Calculated properties

Calculations on antimony substituting for zinc (Sb$_{\mathrm{Zn}}$) (site 1 of 5) in MgZn$_{5}$SSe$_{5}$ [No. 8] (on 1 of 15 sublattice sites) with DFT-LDA (remark: doubtful: the moment doesn't fit the electron count, so bands are partly filled on this k-mesh) yield a total magnetization of the cell of 0.865 Bohr magnetons and a largest atomic spin magnetic moment of 0.226 Bohr magnetons.
With DFT (PBEsol), we obtain for the neutral nitrogen vacancy (V$_{\mathrm{N}}$) (next to 3 Al and 2 Sc) in ScAl$_{2}$N$_{3}$ [No. 187] (48-atom host supercell) (remark: doubtful) a total magnetization of the cell of 0.122 Bohr magnetons and a largest atomic spin magnetic moment of 0.007 Bohr magnetons.
With r2SCAN+rVV10, we obtain for the neutral aluminum vacancy (V$_{\mathrm{Al}}$) (site 3 of 3) in ordered In$_{0.2}$Ga$_{0.2}$Al$_{0.6}$N [No. 8] (30-atom host supercell) a total magnetization of the cell of 3 Bohr magnetons and a largest atomic spin magnetic moment of 0.571 Bohr magnetons.
Calculations on Sb substituting for Te (6-fold site) in Te4O9 [R-3] (1 in 8) with r2SCAN+D3(BJ) (remark: doubtful) yield a total magnetization of the cell of 0.999 Bohr magnetons.
With r2SCAN meta-GGA, we obtain for Au substituting for Mn in Cs2MnCl4 [C2/m] (1 in 4) a total magnetization of the cell of 4.001 Bohr magnetons and a largest atomic spin magnetic moment of 4.504 Bohr magnetons.
Calculations on lithium substituting for beryllium (Li$_{\mathrm{Be}}$) in K$_{2}$SrBe$_{2}$F$_{8}$ [No. 166] (on 1 of 8 sublattice sites) with r2SCAN meta-GGA yield a total magnetization of the cell of 1 Bohr magnetons and a largest atomic spin magnetic moment of 0.225 Bohr magnetons.
Calculations on Gd substituting for Ba in CsLi2BaBr5 [P4/mmm] (1 in 4) with r2SCAN meta-GGA yield a total magnetization of the cell of 7.911 Bohr magnetons and a largest atomic spin magnetic moment of 7.556 Bohr magnetons.
With r2SCAN meta-GGA, we obtain for Pt substituting for W in WO3 [P4/nmm] (1 in 8) (remark: doubtful: the moment doesn't fit the electron count, so bands are partly filled on this k-mesh) a total magnetization of the cell of 1.778 Bohr magnetons and a largest atomic spin magnetic moment of 0.661 Bohr magnetons.
Calculations on Sb substituting for S (site 1 of 4) in Nb2MoVS8 [P-6m2] (3.12% Sb) with HSE12s yield a total magnetization of the cell of 8.35 Bohr magnetons and a largest atomic spin magnetic moment of 1.218 Bohr magnetons.
With r2SCAN meta-GGA, we obtain for silicon substituting for zinc (Si$_{\mathrm{Zn}}$) in stannite-type copper zinc germanium sulfide (on 1 of 4 sublattice sites) (remark: doubtful) a total magnetization of the cell of 0.389 Bohr magnetons and a largest atomic spin magnetic moment of 0.036 Bohr magnetons.
Calculations on sodium substituting for strontium (Na$_{\mathrm{Sr}}$) (site 3 of 3) in delta-strontium metasilicate (on 1 of 6 sublattice sites) with r2SCAN meta-GGA yield a total magnetization of the cell of 1 Bohr magnetons and a largest atomic spin magnetic moment of 0.188 Bohr magnetons.
Calculations on platinum substituting for silicon (Pt$_{\mathrm{Si}}$) in silica [No. 122] (on 1 of 16 sublattice sites) with revTPSS yield a total magnetization of the cell of 2 Bohr magnetons and a largest atomic spin magnetic moment of 0.963 Bohr magnetons.
Calculations on cobalt substituting for aluminum (Co$_{\mathrm{Al}}$) in CNAS (Ca$_{3}$Al$_{3}$Si$_{2}$NbO$_{14}$) (on 1 of 6 sublattice sites) with DFT (PBEsol) yield a total magnetization of the cell of 4 Bohr magnetons and a largest atomic spin magnetic moment of 2.784 Bohr magnetons.
Calculations on neutral hydrogen at an interstitial site (H$_{\mathrm{i}}$) in In$_{2}$Ga$_{5}$As$_{6}$Sb [No. 8] (42-atom host supercell) with WC (remark: doubtful) yield a total magnetization of the cell of 0.346 Bohr magnetons and a largest atomic spin magnetic moment of 0.087 Bohr magnetons.
With HSE06 hybrid DFT, we obtain for the neutral sodium vacancy (V$_{\mathrm{Na}}$) in Na$_{2}$Fe$_{2}$OSe$_{2}$ [No. 139] (35-atom host supercell) a total magnetization of the cell of 39.02 Bohr magnetons and a largest atomic spin magnetic moment of 3.557 Bohr magnetons.
With DFT (PBEsol), we obtain for chlorine substituting for oxygen (Cl$_{\mathrm{O}}$) (site 3 of 3) in lutetium pyrogermanate [No. 12] (on 1 of 21 sublattice sites) a total magnetization of the cell of 1 Bohr magnetons and a largest atomic spin magnetic moment of 0.141 Bohr magnetons.
With DFT (PBEsol), we obtain for the neutral fluorine vacancy (Vac$_{\mathrm{F}}$) in InMnVF$_{6}$ [No. 149] (27-atom host supercell) a total magnetization of the cell of 22 Bohr magnetons and a largest atomic spin magnetic moment of 4.316 Bohr magnetons.
With r2SCAN meta-GGA, we obtain for the neutral oxygen vacancy (V$_{\mathrm{O}}$) in lanthanum scandate [No. 187] (45-atom host supercell) (remark: doubtful: the moment doesn't fit the electron count, so bands are partly filled on this k-mesh) a total magnetization of the cell of 1 Bohr magnetons and a largest atomic spin magnetic moment of 0.052 Bohr magnetons.
Calculations on iron substituting for magnesium (Fe$_{\mathrm{Mg}}$) (4-fold site) in hexagonal magnesium boron nitride (on 1 of 18 sublattice sites) with DFT (PBEsol) yield a total magnetization of the cell of 4.062 Bohr magnetons and a largest atomic spin magnetic moment of 3.256 Bohr magnetons.
With DFT (PBEsol), we obtain for indium substituting for hafnium (In$_{\mathrm{Hf}}$) (site 1 of 2) in ordered HfGe$_{0.5}$Si$_{0.5}$O$_{4}$ [No. 5] (on 1 of 4 sublattice sites) (remark: doubtful: it relaxed to a cell whose proportions differ from the given one's by over 8%) a total magnetization of the cell of 0.999 Bohr magnetons and a largest atomic spin magnetic moment of 0.082 Bohr magnetons.
With r2SCAN+rVV10, we obtain for Ru substituting for Al in 2H-CuAlO2 [P63/mmc] (12.5% Ru) a total magnetization of the cell of 1 Bohr magnetons and a largest atomic spin magnetic moment of 0.689 Bohr magnetons.
With r2SCAN+D3(BJ), we obtain for Na substituting for Ge in orthorhombic CuGeO3 [Pmma] (1 in 6) (remark: not the ground state) a total magnetization of the cell of 5 Bohr magnetons and a largest atomic spin magnetic moment of 0.779 Bohr magnetons.
With HSEsol, we obtain for oxygen substituting for nitrogen (O$_{\mathrm{N}}$) (next to 3 Cr and 3 Ti) in CrTi$_{2}$ZrN$_{4}$ [No. 160] (on 1 of 16 sublattice sites) a total magnetization of the cell of 8.084 Bohr magnetons and a largest atomic spin magnetic moment of 2.381 Bohr magnetons.
Calculations on Cu substituting for Hf in HfSiO4 [I41/amd] (1 in 8) with DFT (PBEsol) (remark: doubtful: the moment doesn't fit the electron count, so bands are partly filled on this k-mesh) yield a total magnetization of the cell of 2.895 Bohr magnetons and a largest atomic spin magnetic moment of 0.938 Bohr magnetons.